DFT results

Q: What does HSE give for $\mathrm{Zn_{Be}}$ (11-fold site) in Be$_4$B in P4/nmm, tetragonal (Zn doping level: 12.5%)?
A: The DOS near E$_F$ (about ±0.4 eV) is 0.084 states/eV per atom.

Task: estimate the LDA result for Hf3Ti2Se10 in C2/m.
Answer: DOS near E$_F$ (about ±0.4 eV) 0.264 states/eV per atom

Task: estimate the LDA result for neutral $\mathrm{V_{Al}}$ (3-fold site) in SnAl$_5$CaBa$_4$ in P$\bar{6}$m2, hexagonal (supercell size: 33 atoms) (remark: doubtful: the average over energy may be far from the value at the Fermi level itself, and can even change the other way).
Answer: DOS near E$_F$ (about ±0.4 eV) 0.443 states/eV per atom

Task: estimate the GGA-PBEsol result for $\mathrm{Hf_{U}}$ in USi$_3$ in Pm$\bar{3}$m, cubic (Hf doping level: 25%).
Answer: DOS near E$_F$ (about ±0.4 eV) 0.719 states/eV per atom

Q: What does r²SCAN give for neutral $\mathrm{V_{Mg}}$ (site 2 of 3) in Al$_2$Mg$_6$Sr in P4/mmm, tetragonal (supercell size: 72 atoms)?
A: The DOS near E$_F$ (about ±0.4 eV) is 0.431 states/eV per atom.

Q: What does r²SCAN give for $\mathrm{Al_{Sn}}$ (next to 3 Ge and 1 Sn) in ordered Sn$_{0.375}$Ge$_{0.375}$Si$_{0.25}$ in Pm, monoclinic (sublattice concentration 1/12)?
A: The DOS near E$_F$ (about ±0.4 eV) is 0.136 states/eV per atom.

Task: estimate the LDA (VWN) result for Al$_4$CoMn$_3$ in P4/mmm, tetragonal.
Answer: DOS near E$_F$ (about ±0.4 eV) 0.577 states/eV per atom, spin polarization around the Fermi energy -29.84 % and largest atomic spin magnetic moment 2.349 Bohr magnetons

Q: What does HSE give for $\mathrm{Hf_{Ca}}$ in InY$_2$CaN in P4/mmm, tetragonal (Hf doping level: 16.7%)?
A: The DOS near E$_F$ (about ±0.4 eV) is 0.232 states/eV per atom.

Q: What does HSE give for Ni$_4$Ca$_3$Si$_4$N$_3$ in I4/mmm, tetragonal?
A: The DOS near E$_F$ (about ±0.4 eV) is 0.182 states/eV per atom.

Task: estimate the GGA-PBEsol result for a neutral Ca vacancy (13-fold site) in Ca5In2 in C2/c (28-atom cell).
Answer: DOS near E$_F$ (about ±0.4 eV) 0.805 states/eV per atom

Task: estimate the HSE result for Sn$_4$AuNi in P4/mmm, tetragonal.
Answer: DOS near E$_F$ (about ±0.4 eV) 0.368 states/eV per atom

Q: What does HSE03 give for Y$_5$CN$_4$ in R$\bar{3}$m, rhombohedral?
A: The DOS near E$_F$ (about ±0.4 eV) is 0.177 states/eV per atom.

Task: estimate the r²SCAN+rVV10+SOC result for Al$_5$Ni$_2$Ta in I4/mmm, tetragonal.
Answer: DOS near E$_F$ (about ±0.4 eV) 0.288 states/eV per atom

Q: What does LDA give for $\mathrm{Sn_{Bi}}$ in BiSc$_4$S$_2$ in P2$_1$/m, monoclinic (sublattice concentration 1/4)?
A: The DOS near E$_F$ (about ±0.4 eV) is 0.657 states/eV per atom.

Q: What does rMS-RPBEl give for Ta3Si4 in I4/mmm?
A: The DOS near E$_F$ (about ±0.4 eV) is 0.427 states/eV per atom.

Task: estimate the HSE result for $\mathrm{Al_{Sn}}$ (site 2 of 3) in Sn$_3$Cu$_2$Au in P$\bar{3}$m1, trigonal (sublattice concentration 1/18).
Answer: DOS near E$_F$ (about ±0.4 eV) 0.279 states/eV per atom